Simulation summary

When gaseous Zn2Br4 in the saturated vapor over solid ZnBr2 (framework structure, space group I41/acd, 16 formula units per primitive cell) is calculated with rev-vdW-DF2 (remark: this method missed its lab check on differences between like compounds; melting and decomposition are ignored; this functional's sublimation energies depend on the pseudopotentials), the vapour-phase mole fraction at the temperature where the vapour pressure reaches 1 Torr is 0.0046.